First-principles data

HSE06 gives the (Hf_Al–Hᵢ) defect complex in Al1 N1 (charge -1, spin 1/2, about C1 symmetry, nucleus: Al with 4 N at 1.87 to 1.90 Å, 5.25 Å from the atom with the most spin) (remark: rough, as it's sensitive to the k-mesh; the isotropic part lacks core polarization) an a_iso(²⁷Al) of 31.8 MHz and a b(²⁷Al) = (A∥ − A_iso)/2 of 1.19 MHz.
r2SCAN predicts that Ta interstitial in a-Si₂N₂O (in the 0 charge state, mean over the most stable site of each cell) (remark: this method missed its lab check; a learned potential made the glass; the guest binds to a flaw of the glass in some cells) has a minimum interatomic distance to Ta of 2.00 Å.
r2SCAN+rVV10 on rev-vdW-DF2 geometries gives an ordered monolayer of the amine C12H27N (R-NH2 → RNH2*, R = dodecyl) on bare α-Al2O3(1-102) (4.11 molecules per nm², 1 per cell) (remark: this kind of calculation missed its lab check; such changes were mostly too negative) a ΔWF upon coating (vacuum-level offset, band bending not included) of -2.18 eV.
PW6B95-D3(BJ)//ωB97X-D3(BJ) predicts that the gas-phase reaction SiF₃OH + H₂O → SiF₂(OH)₂ + HF (remark: the same calculation in ωB97M-V missed its lab check on activation energies) has an activation enthalpy at 298 K relative to the separated reactants on the singlet surface of 88.0 kJ mol⁻¹.
rev-vdW-DF2 gives the reaction CH3OH* → CH3* + OH* on Ir(211) precovered with 1.6 (Cp) per nm² (1.82 nm² cell) (remark: this method missed its lab check on clean surfaces' barriers; the clean surface's cell may differ in width) a transition-state energy relative to that on the clean surface, both referenced to the gas phase of 0.13 eV.
r2SCAN on HSE06 geometries predicts that Mn on B's site in BN [F-43m] (charge +1, spin 1/2, about D2d symmetry, nucleus: B with 4 N at 1.56 to 1.57 Å, 3.62 Å from the atom with the most spin, mean of 4 alike) has an e²qQ/h for ¹¹B of -0.11 MHz and an integrated spin magnetization in the atom's Voronoi volume of 0.000 electrons.
r2SCAN+rVV10 predicts that the band of the N-H stretch of hydrogen-bonded NH2 bonded to Si (the higher in wavenumber of 2 such; one mode per cell) at the reacting site after the step N-HfCl(NH2)2* + NH3 → N-Hf(NH2)3* + HCl (earlier: HfCl4 binds at N-H and loses Cl as HCl, then NH3 replaces the grafted group's Cl with NH2, releasing HCl (twice)) on (0001)-oriented β-Si₃N₄ with 6.0 NH₂ and 6.0 NH surface species per nm² (cell area 1.5 nm²) (remark: the product may have lower forms) has a mean bond distance of the stretching bonds of 1.023 Å, an interatomic force constant along the bond axis, from the Cartesian Hessian of 37.4 eV/Å² and a H···N H-bond distance of 2.16 Å.
B3LYP-D4/C-PCM predicts that the breaking of the Si-N bond in a cluster model of SiCN, SiF₃-NHSi(CH₃)₃, on reaction with F⁻ in the aqueous phase (with 3 extra explicit water molecules and 1 M etchant, via an associative route) (remark: this method missed its lab check; ωB97M-V's Si-N barriers are far below those from measured etch rates) has a free energy difference at 25 °C between the two points that fix the ωB97M-V barrier (upper minus lower) of 48.0 kJ mol⁻¹.
LAK on r2SCAN geometries predicts that an O atom (bonded to 3 In; 3.54 Å from the defect) at interstitial H (charge +1; as a hydroxyl; nearest metals In at 2.5 Å, Zn at 2.5 Å, In at 2.6 Å, In at 2.8 Å and In at 3.0 Å) in amorphous In-Ga-Zn oxide (In:Ga:Zn = 4:1:1) (remark: such values missed their lab check; a learned potential made the glass) has a nuclear quadrupole coupling constant C_Q of ¹⁷O of 5.17 MHz.
ωB97M-V/C-PCM//B3LYP-D4 gives the aqueous reaction HBr + AlCl2(PH2)(H2O) → PH3 + AlBrCl2(H2O) (undissociated molecules at 1 mol/L in pure water, no explicit solvent) (remark: checked against only a few measurements) a G(products) − G(reactants) at 25 °C of -114.1 kJ mol⁻¹.
DD-PBE0 on HSE06 geometries predicts that the (N_O–N_O) defect complex in polar orthorhombic HfO₂ [Pca2₁] (charge +3, spin 1/2, on the O site with 3 Hf at a mean 2.10 Å and the O site with 4 Hf at a mean 2.18 Å, about C1 symmetry, nucleus: Hf with 5 O at 1.96 to 2.16 Å and 2 N at 2.24 to 2.40 Å, 2.4 Å from the atom with the most spin) (remark: the electron may be partly the host's own; the isotropic part lacks core polarization) has an A_iso(¹⁷⁷Hf) of -17.7 MHz and a ¹⁷⁷Hf anisotropic hyperfine parameter b (A∥ = a + 2b) of 7.07 MHz.
binary-encounter-Bethe (BEB) theory on G0W0 levels//ωB97X-D3(BJ) predicts that gaseous AlMe2(hmds) (name: (bis(trimethylsilyl)amido)dimethylaluminium) (remark: not checked against measurements) has an incident electron energy at maximum ionization cross section of 68 eV.
r2SCAN gives the (Hf_Zr–Si_Zr) defect complex in m-ZrO₂ (charge -1, C1 symmetry, atom: the defect's Si, with 3 O as neighbours) a largest wavenumber from the one-atom partial Hessian (rest of the lattice frozen) of 576 1/cm, a single-atom vibrational frequency along the axis of intermediate stiffness with all other atoms frozen of 500 1/cm and an Einstein-oscillator wavenumber ν̃_E for one atom vibrating along its axis of smallest force constant in an otherwise rigid lattice of 447 1/cm.
rev-vdW-DF2 predicts that an ordered monolayer of the carboxylic acid C7H5F9O2 (R-COOH → RCOO* + ½ H2, R = 1H,1H,2H,2H-perfluorohexyl) on adsorbate-free RuAl(110) (molecular coverage 2.28 nm⁻², 2 per periodic cell) (remark: r2SCAN+rVV10's magnetism here may be an artefact) has a gauche defect count of the molecular tails of 0 per cell, a mean number of surface anchoring bonds of 2 per molecule, a molecule–substrate bond length d(O–Al) of 1.93 Å and a mean bond length between adsorbate O and surface Ru of 2.12 Å.
LAK on r2SCAN geometries gives Sn-substituted InSb (F-43m, 1.56% Sn occupancy on the In site, 2.3×10²⁰ cm⁻³) (periodically repeated neutral impurity, at the pure host's r2SCAN+rVV10 lattice constants, SOC not included) (remark: not checked against measurements) a zone-folding-corrected Fermi velocity ratio vF(doped)/vF(undoped band) of 1, a Bloch character of the unfolded band at the Fermi energy of 96 %, a fraction of the band's weight on tin at the Fermi surface of 3.0 % and a host band weight on the substitution site before doping (at the Fermi surface) of 0.8 %.
r2SCAN predicts that As1 In1(1 1 1) [F4̄3m] (stepped cleavage, slab 21.2 Å thick, in-plane lattice vectors of 8.64 and 8.64 Å at 60° to each other) (remark: may depend on the slab's thickness) has a vacuum work function (the lower of its 2 distinct values) of 4.41 eV and a vacuum work function (the higher of its 2 distinct values) of 4.72 eV.
PBEsol on r2SCAN geometries gives Ga diffusion via vacancies in C1 Ta2 [P3̄m1] (substitutional on the Ta site, paired with a Ta vacancy, chemical potentials limited by the elemental phases or spontaneous vacancy formation, competing compounds neglected) (remark: the same calculation in r2SCAN missed its lab check; diffusion in real samples may be far faster) a diffusion activation energy at the equilibrium vacancy concentration under Ta-rich conditions of 8.53 eV and a diffusion activation energy at the equilibrium vacancy concentration under C-rich conditions of 7.53 eV.
G0W0@ωB97X-D3(BJ)//ωB97X-D3(BJ) predicts that gaseous CH2(SiMe3)2 (name: bis(trimethylsilyl)methane) has an ionisation energy of occupied level 7, counted from the highest, degenerate levels grouped of 13.8 eV, an ionisation energy of occupied level 8, counted from the highest, degenerate levels grouped of 14.2 eV, an ionisation energy of occupied level 9, counted from the highest, degenerate levels grouped of 14.5 eV, an ionisation energy of occupied level 10, counted from the highest, degenerate levels grouped of 14.8 eV, an ionisation energy of occupied level 11, counted from the highest, degenerate levels grouped of 15.3 eV and an ionisation energy of occupied level 12, counted from the highest, degenerate levels grouped of 15.7 eV.
r2SCAN gives an O vacancy with added H near the interface of amorphous La2O3 on amorphous SiO2 (1.6 Å into the amorphous SiO2 from interface 1) (remark: one site in one model; the defect moves or rebonds away from this site; the passivant doesn't stay bonded at the defect; binding against interstitial H probably comes from the glass's unlike sites, not an attraction; an unsure charge correction; its depth differs with its charge; not checked against measurements) a binding energy (positive if bound) relative to interstitial H 3.5 Å into the amorphous SiO₂, Fermi level at mid-gap of amorphous La₂O₃ of 1.07 eV.
HSE06 (partly with r2SCAN force constants) + T-matrix gives C_In in bixbyite In₂O₃ (In site with C2 symmetry, charge state +1, C relaxed off-site, resembling a vacancy-interstitial pair) (remark: not checked against measurements; the defect's scattering is probably a little low; a charged defect's resonance can depend on the cell's size; rough, as an atom is too loosely held to be harmonic) a first (lowest) phonon-scattering resonance frequency, from phase shifts, whether sharp or broad of 2.3 THz.
r2SCAN predicts that an O atom (bonded to 4 In; 3.00 Å from the defect) at an O vacancy (charge +2; the missing O was bonded to 4 In; nearest metals In at 2.2 Å, In at 2.4 Å, In at 2.5 Å, In at 2.8 Å and Zn at 3.3 Å) in amorphous In-Ga-Zn oxide (In:Ga:Zn = 3:1:1) (remark: such values missed their lab check; a learned potential made the glass; includes a lasting rearrangement of the glass; the sign means little, as η is near 1) has a nuclear quadrupole coupling constant C_Q of ¹⁷O of -2.58 MHz and an asymmetry parameter η of the electric field gradient tensor of 0.99.
r2SCAN+rVV10 gives the reaction As (adatom) + P (top layer) → As (top layer) + P (adatom) (incorporation of an adatom) on pristine GaP(110) (1.25 nm² supercell) a mean length of the As atom's bonds to the host (as an adatom) of 2.66 Å and a mean length of the As atom's bonds to the host (in the top layer) of 2.43 Å.
HSE06-D3(BJ)//r2SCAN+rVV10 with a CCSD(T) cluster correction predicts that the etch step (*O)3Si(OH) + HF(g) + HF(g) → (*O)2SiF(OH) + *OH + HF(g) (HF breaking the Si-O back bond, with a second HF as the proton's relay) on amorphous SiO₂ terminated by -OSi(CH₃)₃ at 2.1 nm⁻² and -OH at 2.1 nm⁻² (reacting Si initially has O nearest neighbors at 1.60, 1.61, 1.62 and 1.65 Å and loses its bond to the one at 1.60 Å, 1.45 nm² cell) (remark: r2SCAN+rVV10 missed its lab check on barriers; a better way to the gas may need less; a higher saddle may lie on the way; one patch of a glass that a learned potential made; one site of one small amorphous model) has an overall reaction barrier, taken as the greatest climb from any state to a later one on the energy profile including desorption of 1.67 eV.
HSE06 predicts that a vacancy of O next to a vacancy of O in ZrSiO4 [I41/amd] (charge -3, spin 1/2, about C1 symmetry, nucleus: Zr with 6 O at 2.20 to 2.68 Å and 1 Zr at 3.09 Å, with the most spin) (remark: hardly checked against measurements for such a metal; much of the isotropic part may be the PAW potential's error; the isotropic part is numerically unsure by about 3 MHz; the orbital term is left out, and may be large; the isotropic part lacks core polarization) has a smallest-magnitude principal value of the ⁹¹Zr hyperfine tensor of 59.6 MHz, an intermediate-magnitude principal value of the ⁹¹Zr hyperfine tensor of 63.2 MHz and a largest-magnitude principal value of the ⁹¹Zr hyperfine tensor of 106 MHz.
harmonic transition-state theory on RPBE//rev-vdW-DF2 predicts that the loss of one H atom from adsorbed HCOOH to the Mo(110) surface, leaving COOH* and H*, at a N(CH₃)₂ precoverage of 4.5 per nm² (surface cell area 1.12 nm²) (remark: the layer rearranges into a higher form than its reference, and a lower one may exist; any barrier to entering the layer is left out) has a base-10 logarithm of the reaction probability per incident gas molecule at 300 °C, if not blocked by the layer of -9.8.
rev-vdW-DF2 predicts that an ordered monolayer of the amine C6H7N (R-NH2 → RNH2*, R = phenyl) on bare tetragonal SrTiO3(001), SrO-ended (molecular coverage 2.2 nm⁻², 2 per periodic cell) (remark: this kind of calculation missed its lab check; protons moved, so the layer isn't quite the equation's product) has a monolayer thickness (top atom of the uncoated surface to top atom of the molecules, excluding H) of 3.9 Å.
LAK ΔSCF on r2SCAN geometries predicts that the O atom (of those within 4 Å) whose 1s level changes most at an O vacancy holding one H (charge +1) in a-InGaZnO (In:Ga:Zn = 1:1:2) (remark: not checked against measurements; a learned potential made the glass; without the cell's charged background, about 0.2 eV higher per unit of positive charge; some sites include a lasting rearrangement of the glass) has an average O 1s binding energy shift of the 5 O atoms coordinated by 1 In, 1 Ga and 2 Zn, with respect to the O average in the defect-free film of 0.39 eV.
HSE06 gives H_i in the interface region of Al₂O₃ on As-terminated GaAs(001) (As-terminated lower (001) surface of GaAs adjoining Al₂O₃ (interface 2), 1.0 Å into GaAs, attached to 1 As when the charge is +1 and 1 As when it is -1) (remark: one site in one model) a net magnetic moment (spin only) in charge state 0 of 1 Bohr magnetons, a H–As bond length, the shortest bond of the H atom, in charge state 0 of 1.524 Å, an IAO-based partial atomic charge on H at total charge 0 of 0.00 e and a largest Hirshfeld-projected spin on any one atom, an As atom, charge state 0 of 0.37 Bohr magnetons.
r2SCAN on r2SCAN+rVV10 geometries predicts that an O atom (in O4Ru; bonded to Ru) of reacted RuO4 (inserted into a surface bond) on Ge(100)-(2×1), with one Cl on each dimer atom (coverage 0.78 per nm²) (remark: other products may be lower; less sure, as electrons probably drifted into a level that the hole pulls down) has a QTAIM charge of O in the presence of the core hole, including the hole's charge of -0.41 e and a change in adsorbate Bader electron population from the ground state to the core-hole state (overestimates electron transfer) of 0.63.
rev-vdW-DF2 gives the reaction CoCp(CO)2* → Co(cyclo[CCHCHCHCH])(CO)2* + H* on Si-terminated CoSi2(111) precovered with 2.0 (Cp) per nm² (surface cell area 1.49 nm²) (remark: this method missed its lab check on clean surfaces' barriers; the layer rearranges into a higher form than its reference, and a lower one may exist; the search may have missed a lower arrangement of the layer) a forward activation barrier from the adsorbed reactant of 1.02 eV, a transition-state energy referenced to the vapor-phase reactant of -0.19 eV and a transition-state energy relative to that on the clean surface, both referenced to the gas phase of 0.34 eV.
rev-vdW-DF2 predicts that SiH₂Cl adsorbed on the Si-terminated TaSi₂(101̄2) surface pre-covered by 7.9 Br nm⁻² (surface cell area 1.53 nm²) (remark: this method missed its lab check on clean surfaces; the surface itself rearranges; the layer rearranges into a higher form than its reference, and a lower one may exist; an adsorbed state may be short-lived; the layer has a lower arrangement that the search missed; may include a further rebuilding of the surface) has a formation energy relative to SiH₄(g), HCl(g) and H₂(g) of -0.58 eV and a change in adsorption energy relative to the clean surface (positive = weaker binding) of 1.19 eV.
DD-PBE0 on r2SCAN geometries gives Au interstitial in a-HfO₂ (EF halfway between the valence and conduction band edges) (remark: not checked against measurements; a learned potential made the glass) a lowest-energy charge state of 1 e.